compound; symmetry; case; functional; remark; result
titanium aluminum nitride TiAlN₂; No. 141; H bound to the Al vacancy, H with 1 NN N, one host atom moved: Ti_Ti → Ti_Al; PBEsol on rescaled r²SCAN geometries; "not checked against measurements; the lone vacancy reconstructs, with one Ti atom moved from its own site to a site of Al"; "interstitial H–vacancy binding energy without zero-point correction (positive = attractive) 2.22 eV; energy released when the vacancy captures an interstitial H atom (positive if exothermic, with r²SCAN zero-point correction) 2.20 eV"
rhodium aluminide; No. 221; H bound to the Al vacancy, H with 2 Rh and 1 Al neighbors; r2SCAN; not checked against measurements; "interstitial H–vacancy binding energy without zero-point correction (positive = attractive) 0.98 eV; binding energy Eb between the vacancy and the H interstitial (zero-point vibrations included, positive if binding is favourable) 0.98 eV"
molybdenum mononitride; No. 62; H bound to the N vacancy, H adjacent to 6 Mo; PBEsol on rescaled r²SCAN geometries; not checked against measurements; "interstitial H–vacancy binding energy without zero-point correction (positive = attractive) 2.49 eV; energy released when the vacancy captures an interstitial H atom (positive if exothermic, with r²SCAN zero-point correction) 2.61 eV"
silver; No. 225; H bound to a monovacancy, H adjacent to 5 Ag; r2SCAN; -; "interstitial H–vacancy binding energy without zero-point correction (positive = attractive) 0.21 eV; binding energy Eb between the vacancy and the H interstitial (zero-point vibrations included, positive if binding is favourable) 0.20 eV"
scandium trialuminide; No. 221; H bound to the Al vacancy, H with 1 Al and 2 Sc neighbors; RPBE on rescaled r²SCAN geometries; not checked against measurements; "interstitial H–vacancy binding energy without zero-point correction (positive = attractive) 0.59 eV; energy released when the vacancy captures an interstitial H atom (positive if exothermic, with r²SCAN zero-point correction) 0.61 eV"
RuAl; Pm-3m; H trapped at a vacancy of Ru, H next to 1 Ru; r²SCAN+rVV10 on rescaled r²SCAN geometries; not checked against measurements; "interstitial H–vacancy binding energy without zero-point correction (positive = attractive) 0.56 eV; energy released when the vacancy captures an interstitial H atom (positive if exothermic, with r²SCAN zero-point correction) 0.62 eV"
niobium monocarbide; No. 225; H bound to the Nb vacancy, H adjacent to 1 C; RPBE on rescaled r²SCAN geometries; not checked against measurements; "interstitial H–vacancy binding energy without zero-point correction (positive = attractive) 1.88 eV; energy released when the vacancy captures an interstitial H atom (positive if exothermic, with r²SCAN zero-point correction) 1.92 eV"
Ta2C; P-3m1; H trapped at a vacancy of Ta, H next to 3 Ta; r²SCAN+rVV10 on rescaled r²SCAN geometries; not checked against measurements; "interstitial H–vacancy binding energy without zero-point correction (positive = attractive) 0.90 eV; energy released when the vacancy captures an interstitial H atom (positive if exothermic, with r²SCAN zero-point correction) 0.93 eV"
vanadium aluminum carbide; No. 194; H bound to the V vacancy, H adjacent to 3 V, after one Al hops from its regular site into the V vacancy; RPBE on rescaled r²SCAN geometries; not checked against measurements; "interstitial H–vacancy binding energy without zero-point correction (positive = attractive) 0.66 eV; energy released when the vacancy captures an interstitial H atom (positive if exothermic, with r²SCAN zero-point correction) 0.63 eV"
IrO2; P42/mnm; H trapped at a vacancy of Ir, H next to 1 O; r2SCAN; not checked against measurements; "interstitial H–vacancy binding energy without zero-point correction (positive = attractive) 1.88 eV; binding energy Eb between the vacancy and the H interstitial (zero-point vibrations included, positive if binding is favourable) 1.92 eV"